Computed values

Task: estimate the DFT (r2SCAN) result for a Si dangling bond (backed by three Si, a centre of the Pb family) near the interface of (110)-oriented Si with a HfO2/SiO2 stack on top (0.8 Å deep in Si, interface 1, top SiO2/Si(110) interface) (remark: one site in one model; one charge is only metastable; the same calculation in HSE06 failed its lab check).
Answer: thermodynamic charge-state transition energy (+1/0) from the top of the silicon valence band -0.04 eV